At the DD-PBE0 on HSE06 geometries level, the O–Hf complex (O_N–Hf_Al) in 2H-AlN (charge +1, spin 1/2, about C1 symmetry, nucleus: Al with 3 N at 1.89 to 1.90 Å and 1 O at 2.02 Å, 2.97 Å from the atom with the most spin) shows an e²qQ/h of ²⁷Al of 12.3 MHz and a ∫(ρ↑ − ρ↓) dV over the atom's Voronoi cell of 0.187 electrons.
At the DD-PBE0 on HSE06 geometries level, the vacancy–Ca complex (V_O–Ca_Al) in alpha-Al2O3 (space group R-3c, #167) (charge +2, spin 1/2, about C1 symmetry, nucleus: Al with 6 O at 1.83 to 1.97 Å, 1.89 Å from the atom with the most spin) shows an e²qQ/h of ²⁷Al of -2.38 MHz and a ∫(ρ↑ − ρ↓) dV over the atom's Voronoi cell of -0.008 electrons.